MACE-MPA-0 (machine-learned potential) predicts that ZrWS2Se2 in P3m1 (remark: doubtful: it includes the strain energy of another functional's geometry) has a formation enthalpy of -0.86 eV per atom.
PBEsol+DMFT predicts that CuSr2O3 in Immm (ε_biax = +3% in the (100) plane) has a max. long-lived d moment (PM state) of 0.129 Bohr magnetons, a maximum instantaneous local moment of a d shell of 0.744 Bohr magnetons and a quasiparticle mass enhancement 1/Z of 1.518.
MACE-MPA-0 (machine-learned potential) predicts that Ta2Si in I4/mcm (uniaxially strained by +0.8% along [110]) has an energy relative to the unstrained structure of 1.025 meV/atom and a uniaxial stress σ (positive in tension) of 2.528 GPa.
MACE-MPA-0 (machine-learned potential) gives Au2Ni in Cmmm (Amm2 ordering) a cell volume per atom of 15.8 A^3/atom.
PET-OMat-S (machine-learned potential) gives SnFe7 in I4/mmm (remark: without LO-TO splitting) a highest optical phonon frequency at Γ of 275 1/cm.
TM predicts that ordered Al0.5Ga0.5B2 in Immm has a density of states within about 0.4 eV of the Fermi energy of 0.139 states/eV per atom.
DFT-PBEsol gives Ni3In2 in P-3m1 an incompressibility of 129 GPa.
r2SCAN+rVV10 predicts that Mn2GeBr6 in P-31m has an incompressibility of 21 GPa.
PET-OMat-S (machine-learned potential) predicts that MgCoPd2B in P4/mmm has a formation enthalpy of -0.34 eV per atom.
optB86b-vdW predicts that ZrSHCl in R3m (remark: doubtful: it includes the strain energy of another functional's geometry) has a formation enthalpy of -1.51 eV per atom.
RPA@r2SCAN predicts that CuAl in Pm-3m has a formation enthalpy of -0.12 eV per atom. Experimentally, CuAl (η2, C2/m) has a formation enthalpy of -39.9 kJ/mol.
DFT-HSE06 gives NbLaMg2O6 in C2/m a formation enthalpy of -2.91 eV per atom.
optB88-vdW predicts that Ga2Ta2Fe in P4/mbm has a net spin moment of 0.38 Bohr magnetons per atom.
DSH gives C18H8N4O2 in C2/m (pressurized to 1 GPa) a calculated band gap of 3.49 eV.
HSE12 predicts that Ni2ZrSi2 in I4/mmm has a calculated band gap of 0.00 eV.
DFT-PBEsol gives GaYN2 in R-3m (remark: without LO-TO splitting) a highest optical phonon frequency at Γ of 585 1/cm.
PBEsol+DMFT predicts that rhombohedral BiFeO3 in R3c has a max. long-lived d moment (PM state) of 4.687 Bohr magnetons and a maximum instantaneous local moment of a d shell of 4.715 Bohr magnetons.
DFT-PBEsol predicts that MoP2 in Cmc21 (pressurized to 6 GPa) has a cell volume per atom of 13.9 A^3/atom.
SCAN predicts that NiCo in Pm-3m (remark: doubtful: it includes the strain energy of another functional's geometry) has an energy relative to the P4/nmm phase of 67.21 meV/atom.
DFT-PBEsol gives SnMnNa2S4 in I-4 (in the Na2MnSnSe4 lattice) a net spin moment of 0.00 Bohr magnetons per atom.
DFT-r2SCAN gives PbGaKS4 in I-4 (in the KGaSnS4 lattice) an incompressibility of 22 GPa.
r2SCAN+D3(BJ) gives TaMoS2Te2 in P3m1 a density of states within about 0.4 eV of the Fermi energy of 0.485 states/eV per atom.
MS0 gives HfO3 in Cmcm (remark: doubtful) a hole eff. mass (directional harmonic avg.) of 3.469 m0.
WC predicts that CrTe2 in C2/m (120° spin-spiral state) has a calculated band gap of 0.00 eV.
PET-MAD-S 1.6+D3(BJ) (machine-learned potential) predicts that C6H14P4O4Te2 in P-1 (ε_biax = -1.2% in the (001) plane) has a mean in-plane stress (negative in compression) of -0.300 GPa.
DFT-r2SCAN gives In4Al3N6Sb in R3m (remark: doubtful) a density of states within about 0.4 eV of the Fermi energy of 0.085 states/eV per atom.
r2SCAN+rVV10 predicts that YTa7O19 in P-6c2 (+1.5% biaxial strain in the (0001) plane) has a calculated minimum direct band gap of 3.743 eV.
DFT (LDA) predicts that a sheet of HfS2 has an average two-dimensional elastic modulus E2D of 83.72 N/m.
r2SCAN+rVV10 predicts that Sc2CF2 in P-3m1 has an elastic stiffness constant C44 of 84.69 GPa, a transverse sound velocity vt of the polycrystalline aggregate of 4.090 km/s and a Debye temperature from elastic constants of 585.3 K.
PET-OMAD-S (machine-learned potential) gives In2BN2Sb in P3m1 (remark: doubtful: it includes the strain energy of another functional's geometry) a formation enthalpy of 0.25 eV per atom.
DFT-PBEsol gives Zn2TlRbP2 in P-3m1 a Voigt–Reuss–Hill shear modulus of 27.39 GPa, a Young's modulus E in the Hill approximation of 68.11 GPa, an elastic stiffness constant C11 of 114.5 GPa, an elastic stiffness constant C12 of 39.46 GPa and an elastic stiffness constant C13 of 17.14 GPa.
DFT-HSE06 predicts that In4Ag4Se5S3 in P1 (+2% biaxial (001) strain at constant perpendicular cell length) has a mean NN distance of 2.565 Å, a shortest S–X distance (X in the first shell) of 2.495 Å and a maximum distance from S to its first-shell neighbors of 2.652 Å.